We ran PBEsol on Nb2W3Mo6(110) (space group C2/m) (8.8-Å-thick slab) and found that its surface energy is 3.29 J/m².

We ran PET-OMAD-S (machine-learned potential) on monoclinic aluminium niobate(110) (10.7-Å-thick slab) and found that its surface energy is 0.91 J/m².

We ran HSE03 on Pd4Au2Cu5(100) (space group C2/m) (12.8-Å-thick slab) (remark: doubtful: it includes the strain energy of another functional's geometry) and found that its surface energy is 1.46 J/m².

When the (001) surface of Cs2PaF7 (space group C2/c) (13.9 Å film) is calculated with r²SCAN+SOC (remark: doubtful: it includes the strain energy of another functional's geometry), the surface energy is 0.20 J/m².

When the (110) surface of Ti2TaMo3 (space group P4mm) (8.9 Å film) is calculated with r²SCAN+SOC (remark: doubtful: it includes the strain energy of another functional's geometry), the surface energy is 2.41 J/m².

When VPd2Au2(110) (space group I4/mmm) (3.9-Å-thick slab) is calculated with HSE06 (remark: doubtful: it includes the strain energy of another functional's geometry), the surface energy is 1.48 J/m².

We ran r2SCAN on La5GaSe4(100) (space group I4/m) (14.4-Å-thick slab) and found that its surface energy is 0.89 J/m².

When the (111) surface of vacancy-ordered double perovskite Cs2HfBr6 (space group Fm-3m) (6.2 Å film) is calculated with LDA (remark: doubtful: it includes the strain energy of another functional's geometry), the surface energy is 0.10 J/m².

When Th2Pd2In(100) (space group P4/mbm) (11.7-Å-thick slab) is calculated with HSE06 (remark: doubtful: it includes the strain energy of another functional's geometry), the surface energy is 1.56 J/m².

We ran PBEsol on MgLaCu2Ga2(10-10) (space group P-3m1) (11.0-Å-thick slab) and found that its surface energy is 1.48 J/m².

We ran r²SCAN+D3(BJ)-ATM+SOC on Mg2AuAg(110) (space group Fm-3m) (13.9-Å-thick slab) and found that its surface energy is 1.12 J/m².

When the (110) surface of Al2CO (space group I-42d) (4.7 Å film) is calculated with rVV10 (remark: doubtful: it includes the strain energy of another functional's geometry), the surface energy is 2.14 J/m².